Simulation summary

When NaAgCl3 [R-3c] is calculated with DFT (r2SCAN), the interband contribution to ε2 at 3 eV is 0.50 and the interband contribution to ε2 at 5 eV is 0.03.

We ran DFT (r2SCAN) on Ti4GaSi [P4/mcc] and found that its L* (CIELAB colour) is 78, its CIE 1976 a* coordinate is 1, its color parameter b* is 4 and its chroma C* is 4.

When Y2Pd4Pt2B [I4/mmm] is calculated with DFT (r2SCAN), the formation enthalpy is -0.95 eV atom⁻¹.

We ran r²SCAN+U on Yb2Be2NiSi2O10 [P2_1/c] and found that its average partial charge on ytterbium by Bader partitioning is 2.24 e, its average partial charge on beryllium by Bader partitioning is 1.75 e, its average partial charge on nickel by Bader partitioning is 1.33 e, its average partial charge on silicon by Bader partitioning is 3.32 e and its average partial charge on oxygen by Bader partitioning is -1.60 e.